Computed values

With rev-vdW-DF2, we obtain for W₂Re₂SSe₇ (space group P3m1, trigonal) a density of states within about 0.4 eV of the Fermi level of 0.541 states/eV per atom.
With PBE+U, we obtain for Mg₂CdZnO₄ (space group P3m1, trigonal) (remark: doubtful) a mean electronic relative permittivity of 4.120.
Calculations on ordered Ge₀.₁₂₅Si₀.₈₇₅C (space group Pm, monoclinic) with r2SCAN meta-GGA (remark: doubtful) yield a mean electron effective mass of 0.35 m_e.
Calculations on Cs₂GeCl₆ (space group Fm3̄m, cubic) with DFT-LDA yield a mean electronic relative permittivity of 3.053, a long-wavelength refractive index (mean over directions) of 1.747 and a birefringence (extraordinary less ordinary index) of 0.000. In the lab, it shows a refractive index of 1.68 (I1_1, at 589 nm).
Calculations on Ga₂AlAs₃ (space group Cc, monoclinic) with DFT (PBE) yield a density of 4.540 g/cm³, a mean distance to the nearest neighbour of 2.487 Å, a lattice constant a of 7.050 Å, a lattice constant b of 12.21 Å, a lattice constant c of 7.051 Å and a β of the conventional cell of 109.5 °.
With PET-OMat-S (machine-learned potential), we obtain for NbW (space group R3̄m, rhombohedral) a volume of 18 Å³/atom.
With DFT (PBE), we obtain for Sc3BBi (space group Pm-3m) a formation energy of -0.6 eV/atom.
With r2SCAN meta-GGA, we obtain for GaBSb₂ (space group P3m1, trigonal) a volume of 23 Å³/atom.
Calculations on MnPdNiGe (space group F4̄3m, cubic) with PET-OMat-S (machine-learned potential) yield a lowest optical phonon at the zone centre (negative if imaginary) of 106.3 cm⁻¹.
Calculations on CoPdNi₂Ge₄ (space group Pm, monoclinic) with DFT (PBEsol) yield a density of states within about 0.2 eV of the Fermi level of 0.317 states/eV per atom.
With HSE06@PBE, we obtain for a nanosheet of Sn₂NBr (+1.6% uniaxial strain in its plane, at right angles to a shortest lattice vector, other dimensions held) an electron affinity of 4.6 eV.
With DFT (PBE), we obtain for Hf₃Si₃N₈ (space group Pm, monoclinic) a density of 6.382 g/cm³, a mean distance to the nearest neighbour of 1.828 Å, a lattice constant a of 8.171 Å, a lattice constant b of 3.170 Å, a lattice constant c of 8.228 Å and a β of the conventional cell of 116.7 °.
Calculations on MoAl (space group P6̄m2, hexagonal) with MACE-MPA-0 (machine-learned potential) yield a formation energy of -0.1 eV/atom.
With DFT (PBEsol), we obtain for FeCo2 (space group C2/m) a lattice constant a of 8.152 Å, a lattice constant b of 2.464 Å, a lattice constant c of 7.082 Å, a density of 8.994 g/cm³, a mean distance to the nearest neighbour of 2.424 Å and a β of the conventional cell of 115.6 °.
Calculations on Zr₆Fe₁₆Si₇ (space group Fm3̄m, cubic) with DFT (PBE) yield a largest spin moment on one atom of 0.810 μB.
With LAK, we obtain for Zn₂SnO₄ (space group Pbam, orthorhombic) (-0.5% biaxial strain in the (001) plane) a mean electron effective mass of 0.23 m_e. When unstrained Zn2SnO4 (Fd-3m) is measured, the electron mass is 0.23 m_e.
With DFT (PBEsol), we obtain for zinc-blende BeS (space group F-43m) a mean electronic relative permittivity of 5.384, a long-wavelength refractive index (mean over directions) of 2.320 and a birefringence (extraordinary less ordinary index) of 0.000.
With GW (G0W0 from PBE), we obtain for half-Heusler ZrCoBi (-0.75% uniaxial strain along [110]) a theoretical smallest direct gap of 1.806 eV.
With PBE0, we obtain for In₃P₂As (space group Pmm2, orthorhombic) a theoretical band gap of 1.7 eV.
Calculations on HgGa₂S₄ (space group Ama2, orthorhombic) (+2.4% biaxial strain in the (001) plane) with r2SCAN meta-GGA yield a longest distance from S to its first shell of neighbours of 2.570 Å and a strain normal to the (001) plane of -2.818 %.
Calculations on LaBiCr₂O₆ (space group R3, rhombohedral) (at 5 GPa) with SevenNet-l3i5+D3(BJ) (machine-learned potential) yield a volume of 12 Å³/atom.
With DFT (PBE), we obtain for InGaAl2N4 (space group Cm) (+3% uniaxial strain along [001]) a lattice constant a of 12.04 Å, a lattice constant b of 3.221 Å, a lattice constant c of 11.65 Å, a density of 4.947 g/cm³, a mean distance to the nearest neighbour of 1.948 Å and a shortest distance from Ga to its first shell of neighbours of 1.926 Å.
With DFT (PBE), we obtain for Mg₂GeSiO₆ (space group Cc, monoclinic) (+3.6% uniaxial strain along [010], other dimensions held) a mean electron effective mass of 0.44 m_e.
With r2SCAN+rVV10, we obtain for HfCo₂Si₂ (space group I4/mmm, tetragonal) a formation energy of -0.7 eV/atom.